{"compound": "BaMn2Bi2", "space_group": "I4/mmm", "system": "(101) slab, thickness t = 12.9 Å", "method": "HSE06", "remark": "not the ground state", "computed band gap [eV]": 0.00}
{"compound": "Ca2Pd6Sn", "space_group": "P-3m1", "system": "(0001) surface, 6.0 Å film", "method": "r²SCAN", "computed band gap [eV]": 0.00}
{"compound": "MgHg2SSe2", "space_group": "Cmc2_1", "method": "PBEsol", "computed band gap [eV]": 0.33}
{"compound": "Co2GaGe", "space_group": "Fm-3m", "system": "(110) surface, 8.1 Å film", "method": "HSE12s", "computed band gap [eV]": 0.00}
{"compound": "RuIr5", "space_group": "Cmmm", "system": "(100) slab, thickness t = 5.7 Å", "method": "HSE06", "computed band gap [eV]": 0.00}
{"compound": "Zr2Ni2In", "space_group": "Cmmm", "system": "(110) surface, 3.8 Å film", "method": "PBEsol", "computed band gap [eV]": 0.00}
{"compound": "SrAu2SiSe4", "space_group": "I222", "system": "(100) slab, thickness t = 6.6 Å", "method": "SCAN+rVV10", "computed band gap [eV]": 2.62}
{"compound": "AlSiO3", "system": "film, in (10-10) orientation,, around 8 Å in thickness, indices relative to the ordered structure's axes", "method": "N12-SX", "computed band gap [eV]": 5.16}
{"compound": "BiMnSe3", "space_group": "P2_1/m", "system": "(010) slab, thickness t = 7.3 Å", "method": "MS1", "computed band gap [eV]": 0.00}
{"compound": "RbKCaH4", "space_group": "I4mm", "method": "HSE12s", "computed band gap [eV]": 4.50}
{"compound": "Hf2Nb2Zn", "space_group": "I4/mmm", "system": "(110) slab, thickness t = 7.0 Å", "method": "HSE06", "computed band gap [eV]": 0.00}
{"compound": "ordered Sc0.6Ga0.4N", "space_group": "Immm", "system": "(001) slab, thickness t = 7.7 Å", "method": "r²SCAN+SOC", "computed band gap [eV]": 0.18}
{"compound": "CeAu4Zn2", "space_group": "I4/mmm", "method": "mBEEF", "computed band gap [eV]": 0.00}
{"compound": "Fe2Pd3Pt3", "space_group": "Fmmm", "method": "LDA", "remark": "not the ground state", "computed band gap [eV]": 0.00}
{"compound": "ordered LiAl0.5Ga0.5Se2", "space_group": "C2", "method": "M08-SO", "computed band gap [eV]": 5.26}
{"compound": "ordered In1.5Al0.5NAs", "space_group": "Cm", "system": "(010) slab, thickness t = 7.3 Å", "method": "HSE06", "computed band gap [eV]": 0.73}